Formula  Symmetry  System  Method  Remark  Effective mass of electrons [m0]
double perovskite Cs2NaScCl6  Fm-3m  -  PBEsol  -  2.67
C2H8CdN2O4Te2  P2_1/c  at a pressure of 8 GPa  HLE16  -  1.20
CI2Se4  Pna2_1  at a pressure of 2 GPa  rVV10  -  0.37
Ag4SiGeS6  Cm  -  TPSS  -  0.21
Sr3ZnO4  Amm2  -  r2SCAN  -  0.40
Li5PS4Cl2  Amm2  under uniaxial strain of -4.5% in the [010] direction  PBEsol  -  1.20
Pb5S2SeTe2  I4mm  under biaxial strain of +2.4% in the (110) plane, other dimensions fixed  LAK  -  1.25
CaMgMo2N6  P1  (010)-plane biaxial strain: -2%  SCAN  -  0.83
CsMnBr3  P63/mmc  +1% biaxial strain in the (0001) plane  r2SCAN  not the ground state  1.50
YTaN2O  P4mm  at a pressure of 10 GPa  r2SCAN  -  0.23
GeSe2  I-42d  at a pressure of 2 GPa  mBJ  -  0.60
Mg4Zn2S3Te3  P3m1  -  AM05  -  0.20